DFT results

Sn3VO8 (space group Immm, #71)
functional: DFT (PBEsol)
remark: doubtful: the cell and its end members may not have kept one structure
formation energy referenced to the P42/mnm phases of SnO2 and VO2: 46.15 meV atom⁻¹